1. beta-silver metavanadate (C2/m): r²SCAN electron DOS effective mass 3.7 m0, Nc at 300 K 1.8e+20 cm^-3, splitting between the lowest and second-lowest conduction bands 0.13 eV, hole effective mass 6.0 m0, density-of-states mass md* for holes 11 m0, effective density of states for holes at T = 300 K 9.2e+20 cm^-3
2. BiAuS2 (Cm): r2SCAN+rVV10 compression modulus 29 GPa